{"formula": "Ni3Pd2Pt2Fe", "sg": "P2/m, no. 10", "xc": "DFT-r2SCAN", "electronic density of states near the Fermi level (within about 0.4 eV) [states/eV per atom]": 0.759, "spin polarisation near the Fermi level [%]": -57.82, "G_VRH [GPa]": 88.16, "E_VRH [GPa]": 230.8, "largest single-site spin moment (m_max) [μ_B]": 3.356, "Poisson's ratio (Voigt–Reuss–Hill average)": 0.309}
{"formula": "Mg2Sr5Ba5", "sg": "C2/m, no. 12", "case": "Na_Sr (13-fold site), 1 of 15 replaced", "xc": "vdW-DF3-opt1", "electronic density of states near the Fermi level (within about 0.4 eV) [states/eV per atom]": 1.437}
{"formula": "Ga2AlIn5Ba2", "sg": "P-4m2, no. 115", "xc": "WC", "electronic density of states near the Fermi level (within about 0.4 eV) [states/eV per atom]": 0.313}
{"formula": "HgPd4La", "sg": "F-43m, no. 216", "xc": "DFT-HSE06", "electronic density of states near the Fermi level (within about 0.4 eV) [states/eV per atom]": 0.285}
{"formula": "MoTa2Ge2Si4", "sg": "C2, no. 5", "case": "neutral V_Si (next to 3 Mo, 5 Si and 2 Ta), simulation box of 27 atoms", "xc": "DFT-PBEsol", "electronic density of states near the Fermi level (within about 0.4 eV) [states/eV per atom]": 0.347}
{"formula": "BaPdCuGa2", "sg": "Cmme", "xc": "DFT-PBEsol", "electronic density of states near the Fermi level (within about 0.4 eV) [states/eV per atom]": 0.559}
{"formula": "ZrZnGa2", "sg": "P4/mmm", "case": "neutral Zn vacancy, 32-atom cell", "xc": "DFT-PBEsol", "electronic density of states near the Fermi level (within about 0.4 eV) [states/eV per atom]": 0.273}
{"formula": "TiZr2HfN4", "sg": "P4mm, no. 99", "case": "W_Zr (site 1 of 2), 1 of 8 replaced", "xc": "DFT-HSE06", "electronic density of states near the Fermi level (within about 0.4 eV) [states/eV per atom]": 0.284}